Computed values

DFT-r2SCAN predicts that orthorhombic La2O2(CO3) (Ama2, orthorhombic) has a c-axis hole mass mh,c of 1.6 m_e, an effective mass of holes in the b direction of 2.1 m_e and a mh* along a of 22 m_e. r2SCAN+rVV10 gives monoclinic C8H18N4O4 (P21/c, monoclinic) a mh* (2° from a*) of 4.3 m_e, an effective mass of holes in the b direction of 25 m_e and a hole mass 2° off the c-axis of 32 m_e. r2SCAN+rVV10 gives triclinic C18H20N4O8 (P-1, triclinic) a c-axis hole mass mh,c of 1.9 m_e and a mh* normal to the bc plane of 14 m_e. r2SCAN+rVV10 predicts that CsNaMg2Bi2 (P4mm) has a valence-band hole effective mass within the ab plane of 0.34 m_e and a c-axis hole mass mh,c of 4.2 m_e. DFT-r2SCAN predicts that orthorhombic KAuO2 (Pmmm, orthorhombic) has a mh* along a of 1.1 m_e, an effective mass of holes in the b direction of 2.5 m_e and a c-axis hole mass mh,c of 3.7 m_e. r2SCAN+U+rVV10 predicts that trigonal TlBiVI6 (P312, trigonal) has a valence-band hole effective mass within the ab plane of 10 m_e and a c-axis hole mass mh,c of 9.5 m_e. DFT-r2SCAN gives triclinic Rb2Al2O(AsO4)2 (P-1, triclinic) a mh* (16° from b) of 6.2 m_e, a valence-band hole effective mass at an angle of 13° to a of 8.2 m_e and a hole eff. mass (14° from ab-plane normal) of 13 m_e. DFT-r2SCAN gives monoclinic LiTlIrF6 (C2/c, monoclinic) a hole effective mass mh* at 10° to the [10−1] axis of 9.6 m_e and an effective mass of holes in the b direction of 27 m_e. r2SCAN+rVV10 gives C18H18N4O4 (P-1) a hole mass 7° off the c-axis of 15 m_e and a mh* (7° from a*) of 49 m_e. DFT-r2SCAN predicts that rhombohedral CaGe(SO4)3 (R3c, rhombohedral) has a valence-band hole effective mass within the ab plane of 19 m_e and a c-axis hole mass mh,c of 5.3 m_e. r2SCAN+U+rVV10 predicts that triclinic CsPbVI6 (P1, triclinic) has a hole effective mass mh* at 23° to the [01−1] axis of 1.9 m_e, a hole effective mass mh* at 15° to the [1−1−1] axis of 2.9 m_e and a hole effective mass mh* at 3° to the [110] axis of 4.4 m_e. DFT-r2SCAN gives trigonal BaGeMoO6 (P312, trigonal) a valence-band hole effective mass within the ab plane of 4.5 m_e and a c-axis hole mass mh,c of 1.4 m_e. r2SCAN+rVV10 predicts that Pt2IrO6 (C2/m) has an effective mass of holes in the b direction of 1.3 m_e, a hole effective mass mh* at 19° to the [101] axis of 3.0 m_e and a hole effective mass mh* at 23° to the [10−1] axis of 13 m_e. r2SCAN+rVV10 gives orthorhombic NbO2Cl (Pnma, orthorhombic) a mh* along a of 2.5 m_e, a c-axis hole mass mh,c of 3.3 m_e and an effective mass of holes in the b direction of 3.4 m_e. DFT-r2SCAN predicts that NaCdF3 (R3c) has a valence-band hole effective mass within the ab plane of 2.7 m_e and a c-axis hole mass mh,c of 2.0 m_e. r2SCAN+U predicts that monoclinic Na3LiCrSbO6 (C2, monoclinic) has an effective mass of holes in the b direction of 4.4 m_e, a valence-band hole effective mass at an angle of 3° to a of 13 m_e and a hole eff. mass (3° from ab-plane normal) of 41 m_e.